Computed values

MnRuPt3Ni3 (space group P4mm, #99), +2% (001) biaxial strain by SevenNet-0 (machine-learned potential) (remark: doubtful: it relaxed to a cell whose proportions differ from the given one's by over 8%) => strain-induced change in total energy 2.739 meV atom⁻¹, ⟨σ∥⟩ (tension positive) 1.625 GPa